{"compound": "InNi3As", "space_group": "Pmmn", "method": "r2SCAN", "imaginary part of the dielectric constant due to interband transitions at 0.5 eV": 88, "imaginary part of the dielectric constant due to interband transitions at 0.75 eV": 39, "imaginary part of the dielectric constant due to interband transitions at 1 eV": 25, "imaginary part of the dielectric constant due to interband transitions at 1.25 eV": 22, "imaginary part of the dielectric constant due to interband transitions at 1.5 eV": 20, "imaginary part of the dielectric constant due to interband transitions at 2 eV": 14}
{"compound": "CaSrBa2", "space_group": "Pmmm", "method": "r2SCAN", "imaginary part of the dielectric constant due to interband transitions at 0.5 eV": 47, "imaginary part of the dielectric constant due to interband transitions at 0.75 eV": 29, "imaginary part of the dielectric constant due to interband transitions at 1 eV": 22, "imaginary part of the dielectric constant due to interband transitions at 1.25 eV": 17, "imaginary part of the dielectric constant due to interband transitions at 1.5 eV": 13, "imaginary part of the dielectric constant due to interband transitions at 2 eV": 6.7}
{"compound": "GaPd6Ba2P", "space_group": "R-3m", "method": "r2SCAN", "imaginary part of the dielectric constant due to interband transitions at 0.5 eV": 30, "imaginary part of the dielectric constant due to interband transitions at 0.75 eV": 39, "imaginary part of the dielectric constant due to interband transitions at 1 eV": 34, "imaginary part of the dielectric constant due to interband transitions at 1.25 eV": 26, "imaginary part of the dielectric constant due to interband transitions at 1.5 eV": 19, "imaginary part of the dielectric constant due to interband transitions at 2 eV": 15}
{"compound": "CuPtTa", "space_group": "P-6m2", "method": "r2SCAN", "imaginary part of the dielectric constant due to interband transitions at 0.5 eV": 37, "imaginary part of the dielectric constant due to interband transitions at 0.75 eV": 25, "imaginary part of the dielectric constant due to interband transitions at 1 eV": 18, "imaginary part of the dielectric constant due to interband transitions at 1.25 eV": 17, "imaginary part of the dielectric constant due to interband transitions at 1.5 eV": 13, "imaginary part of the dielectric constant due to interband transitions at 2 eV": 17}
{"compound": "GaPt6Ba2As", "space_group": "R-3m", "method": "r2SCAN", "imaginary part of the dielectric constant due to interband transitions at 0.5 eV": 61, "imaginary part of the dielectric constant due to interband transitions at 0.75 eV": 37, "imaginary part of the dielectric constant due to interband transitions at 1 eV": 21, "imaginary part of the dielectric constant due to interband transitions at 1.25 eV": 17, "imaginary part of the dielectric constant due to interband transitions at 1.5 eV": 15, "imaginary part of the dielectric constant due to interband transitions at 2 eV": 18}
{"compound": "AlZnTiZr", "space_group": "P4mm", "method": "r2SCAN", "imaginary part of the dielectric constant due to interband transitions at 0.5 eV": 65, "imaginary part of the dielectric constant due to interband transitions at 0.75 eV": 59, "imaginary part of the dielectric constant due to interband transitions at 1 eV": 35, "imaginary part of the dielectric constant due to interband transitions at 1.25 eV": 25, "imaginary part of the dielectric constant due to interband transitions at 1.5 eV": 22, "imaginary part of the dielectric constant due to interband transitions at 2 eV": 19}
{"compound": "ScMn2Sr3O9", "space_group": "P-3m1", "method": "r2SCAN+U", "imaginary part of the dielectric constant due to interband transitions at 3 eV": 3.9, "imaginary part of the dielectric constant due to interband transitions at 5 eV": 2.9}
{"compound": "LaAu2", "space_group": "I41/amd", "method": "r2SCAN", "imaginary part of the dielectric constant due to interband transitions at 0.5 eV": 87, "imaginary part of the dielectric constant due to interband transitions at 0.75 eV": 43, "imaginary part of the dielectric constant due to interband transitions at 1 eV": 30, "imaginary part of the dielectric constant due to interband transitions at 1.25 eV": 20, "imaginary part of the dielectric constant due to interband transitions at 1.5 eV": 14, "imaginary part of the dielectric constant due to interband transitions at 2 eV": 13}